Simulation summary

| Formula | Symmetry | experiment | Functional | Incompressibility [GPa] |
|---|---|---|---|---|
| Hf2SnSe5Te | No. 8 | - | rVV10 | 30 |
| Li2BaO2 (lithium barium oxide) | No. 164 | - | rigid-ion Morse (force field) | 67 |
| ZrPtNi2Pd2 intermetallic | No. 44 | - | r2SCAN meta-GGA | 206 |
| Nb5SiAs2 | No. 140 | - | PET-MAD-S 1.6 (machine-learned potential) | 167 |
| RhIn2 | I4/mcm | - | DFT (PBEsol) | 96 |
| Pb4SeS3 | Cmmm | - | DFT (PBEsol) | 59 |
| CdSe (cadmium selenide) | No. 136 | CdSe (P63mc): bulk modulus 53.2 GPa (ultrasonics) | Stillinger-Weber (force field) | 51 |
| In3Ga2Al3P8 (indium gallium aluminum phosphide) | No. 6 | - | DFT (PBEsol) | 78 |
| PtCoNi2Ge4 (platinum cobalt nickel germanide) | No. 6 | - | PET-OMat-S (machine-learned potential) | 137 |
| Zn2GaPN4 | I-4 | - | DFT (PBEsol) | 195 |
| NiPd7Cu2 | Amm2 | - | DFT (PBEsol) | 196 |
| NaLiMgTe2 (sodium lithium magnesium telluride) | No. 8 | - | HSE06 hybrid DFT | 24 |
| AuCu8 | I4/mmm | - | DFT (PBEsol) | 170 |
| Ba3MoO6 | R-3 | - | DFT (PBEsol) | 88 |
| LaYO2Te | No. 107 | - | DFT (PBEsol) | 79 |
| Pt3S2Se2Te2 | No. 8 | - | DFT (PBEsol) | 61 |
| Zn2SeTe | I-42d | - | PET-OMat-S (machine-learned potential) | 48 |
| InAlBP3 | No. 8 | - | DFT (PBEsol) | 94 |
| Cu2TlAlS4 (copper thallium aluminum sulfide) | No. 82 | - | DFT (PBEsol) | 77 |
| Pt4Ag5 | I4/mmm | - | EAM (force field) | 153 |
| TaTi2Cr3P3 (tantalum titanium chromium phosphide) | No. 38 | - | PET-OMat-S (machine-learned potential) | 210 |
| ZrVAg intermetallic | No. 129 | - | DFT (PBEsol) | 126 |
| Sc3Se2S | No. 71 | - | DFT (PBEsol) | 94 |
| RuAl12 intermetallic | No. 204 | - | DFT (PBEsol) | 100 |